[hybrid DFT (HSE06)] A-type Lu2O3: calculated energy band gap = 5.47 eV; vs experimental value: Lu2O3 (Ia-3): band gap 5.5 eV